DFT results

Nb2CuC (P63/mmc), W substituting for Nb, 1 in 16 by HSE12 => density of states N(E) averaged over approximately EF ± 0.4 eV 0.442 states/eV per atom